Computed values

monoclinic HfO2 (P2_1/c), point defect Mo_i, charge +1, spin 1/2, about C1 symmetry, nucleus: Mo with 6 O at 2.10 to 2.23 Å and 3 Hf at 2.58 to 2.70 Å, part of the defect and with the most spin
functional: PBEsol on HSE06 geometries
remark: not checked against measurements
quadrupole coupling eQVzz/h of ⁹⁵Mo: 4.91 MHz